Computed values

At the hybrid DFT (HSE06) level, cubic Y₆Al₂N (space group Fm3̄m) shows a calculated band gap Eg of 0.0 eV.
At the DFT (r2SCAN) level, orthorhombic AgCu₂PS₄ (space group Pmn2₁) (+2.4% uniaxial strain along [010]) shows a lowest zone-centre optic mode frequency (negative when imaginary) of 41.00 1/cm, an average ε∞ of 7.843 and a n∞ (orientational average) of 2.800.
According to PBEsol+DMFT, tetragonal MnNi₅ (space group P4/mmm) (remark: not the ground state) has a calculated band gap Eg of 0.0 eV.
According to PET-OMAD-S (machine-learned potential), orthorhombic Ti₅Pb (space group Cmmm) (remark: without LO-TO splitting) has a highest optical phonon frequency at Γ of 249 1/cm.
According to DFT-PBEsol, Mg4SeTe3 (space group R3m) has an εs of 8.
According to SOGGA, tetragonal ZrNiCuSi₂ (space group I4̄m2) has a lowest zone-centre optic mode frequency (negative when imaginary) of 170.5 1/cm.
According to SOGGA, cubic PtPb₂ (space group Fm3̄m) (on the lattice of PtIn2) has a mean density of states in a window of roughly ±0.2 eV centred on EF of 0.394 states/eV per atom and an average Fermi velocity of 9.268 10⁵ m/s.
According to DFT (r2SCAN), tetragonal RuRh₃Ga₄ (space group P4/mmm) has an ab-plane electron-phonon resistivity at room temperature of 10.05 micro-ohm cm, an e-ph resistivity at room temperature (I ∥ c) of 10.34 micro-ohm cm, a total EPC strength λ of 0.249 and a 300 K electron mean free path of 21.62 nm.
According to PET-OMAD-S (machine-learned potential), tetragonal AgBiF₄ (space group P4/mmm) has a bulk modulus B of 78 GPa.
According to DFT (LDA), rhombohedral ordered Cd₀.₇₅Hg₀.₂₅Se₀.₂₅Te₀.₇₅ (space group R3m) has a VRH shear modulus G of 15.01 GPa, an aggregate Young's modulus Y (VRH) of 40.71 GPa, an elastic stiffness c11 of 71.87 GPa, an elastic stiffness c12 of 37.39 GPa, an elastic stiffness c13 of 32.86 GPa and an elastic stiffness c33 of 75.27 GPa.
According to hybrid DFT (HSE06), monoclinic LuSbO₄ (space group P2/c) has a calculated band gap Eg of 4.5 eV.
At the TPSS level, monoclinic ordered Cd₀.₅Hg₀.₅Se₀.₇₅S₀.₂₅ (space group C2) (remark: doubtful: it includes the strain energy of another functional's geometry) shows an energy of mixing ΔE_mix (reference states: CdHgSe₂ and CdHgS₂, both in space group I4̄2d) of 2.534 meV per atom.
At the PBE0-1/3+SOC level, tetragonal HfTi₂Pt₄Bi₄ (space group I4̄2m) shows a calculated minimum direct energy gap of 2.381 eV.
At the r²SCAN-L level, tetragonal Ti₄VPd₃ (space group P4/mmm) shows an enthalpy of formation of -0.4 eV per atom.
According to DFT-PBEsol, monoclinic LaYTl₂S₄ (space group P2/m) (+2.4% biaxial strain in the (001) plane) has a strain energy of 7.737 meV per atom and a ⟨σ∥⟩ (tension positive) of 1.905 GPa.
At the DFT (r2SCAN) level, rhombohedral Zr₂Cu₃In₂ (space group R3̄m) (on the lattice of Zr2Ir3In2) shows a calculated band gap Eg of 0.0 eV.